Simulation summary

| Crystal | Symmetry | Functional | Result | lab value |
|---|---|---|---|---|
| VAlMg$_2$O$_6$ | Cc | DFT (PBE) | ρ$_{calc}$ 3.151 g/cm3; mean NN distance 1.804 Å; lattice constant a 10.56 Å; unit-cell edge length b 8.446 Å; unit-cell parameter c 5.713 Å; angle between the a and c axes of the conventional cell 112.9 deg | - |
| zinc-blende CuCl | F-43m | PBE+D3(BJ) | ρ$_{calc}$ 4.283 g/cm3; mean NN distance 2.319 Å; lattice constant a 5.355 Å; smallest separation between any copper atom and another atom 2.319 Å | density = 4.138 g/cm³ (nantokite, 298 K, X-ray density), a = 5.41 Å (cF8) |